rVV10 predicts that GaMo2 (space group I4/mmm, tetragonal) has a ΔEf of -0.03 eV/atom.

HSE06 predicts that Rb2Sn2PSb (space group P3m1) (remark: without LO-TO splitting) has a highest optical phonon frequency at Γ of 271 cm⁻¹.

r²SCAN+rVV10 gives LiZnAs (lithium zinc arsenide) (space group P4/nmm, tetragonal) (remark: doubtful: it includes the strain energy of another functional's geometry) a ΔEf of -0.54 eV/atom.

r2SCAN predicts that NiRuLaCa (space group Amm2, orthorhombic) has a density of 6.027 g/cm^3, a mean nearest-neighbour distance of 2.662 Å, a lattice parameter a of 4.084 Å, a b-axis length of 4.296 Å, a c lattice constant of 10.64 Å and an average distance from the Ru site to its 2 nearest neighbors of 2.336 Å.

HSE06+D3(BJ) predicts that Hf3S5Se (space group Cm, monoclinic) has a ΔEf of -1.82 eV/atom.

rSCAN gives ZrSrO2Te (space group P4mm, tetragonal) a V/N of 21.5 Å³ per atom.

r²SCAN+SOC predicts that Sc2MnO (space group R3m, rhombohedral) has a net magnetization of 0.59 Bohr magnetons per atom.

HSE06+D3(BJ) predicts that ordered In0.5Ga0.5S0.5Te0.5 (space group P-3m1, trigonal) (-0.5% biaxial strain in the (0001) plane) has a V/N of 26.5 Å³ per atom.

MACE-MPA-0 (machine-learned potential) predicts that ZnPb3S3Se (space group R3m) (on the lattice of SnPb3S3Se) has a lowest optical phonon frequency at Γ (imaginary shown as negative) of -35.35 cm⁻¹.

optB88-vdW gives IrTiSi (space group P-62m, hexagonal) a ΔEf of -0.92 eV/atom.

HSE06 predicts that BaCu2 (space group P6/mmm) has a ΔEf of -0.04 eV/atom.

r²SCAN-L predicts that ZrNi2Cu (space group I4/mmm) has a V/N of 13.5 Å³ per atom.